Simulation summary

## GeN₈SiSnZn₄Zr in P1
HSE06 results
remark: doubtful: it includes the strain energy of another functional's geometry
enthalpy of mixing ΔH_mix from the P1 end members Zn₄Sn₂SiGeN₈ and Zn₄Zr₂SiGeN₈: 0.475 meV/atom